Computed values

At the r2SCAN-D4//ωB97X-D3(BJ) level, the reaction GeHCl2(g) + e⁻ → GeCl2⁺(g) + H⁻(g) + e⁻ (remark: not checked against measurements) shows a thermodynamic threshold energy at 0 K of 10.72 eV.
At the PBE0-D3(BJ)//ωB97X-D3(BJ) level, the gas-phase ion-pair formation e⁻ + NEt2 → CH3CH2NCH2⁺ + CH3⁻ + e⁻ (parent molecule: diethylaminyl radical) (remark: not checked against measurements) shows a thermodynamic threshold energy at 0 K of 9.91 eV.
At the ωB97M-V//ωB97X-D3(BJ) level, dissociative ionization of gaseous CF3CF2CH3 into CH3CFCF3 + F⁺ + 2 e⁻ by electron impact (parent molecule: 1,1,1,2,2-pentafluoropropane) shows a thermodynamic threshold energy at 0 K of 22.53 eV.
At the r2SCAN-D4//ωB97X-D3(BJ) level, the gas-phase dissociative electron attachment e⁻ + SiH2(NHtBu) → SiH(NHtBu)⁻ + H (remark: not checked against measurements) shows a thermodynamic threshold energy at 0 K of 2.14 eV.